## platinum indium arsenide (Pt5InAs) (space group No. 123), +1% biaxial strain in the (100) plane
GGA-PBE results
lattice constant c: 7.226 Å
mass per unit volume: 16.30 g/cc
average nearest-neighbor distance: 2.639 Å
shortest center-to-vertex distance in the As coordination polyhedron: 2.535 Å
longest center-to-vertex distance in the As coordination polyhedron: 2.566 Å
strain perpendicular to the (100) plane: -1.284 %
lab value: unstrained Pt5InAs (tetragonal, P4/mmm): a = 3.997, c = 7.055 Å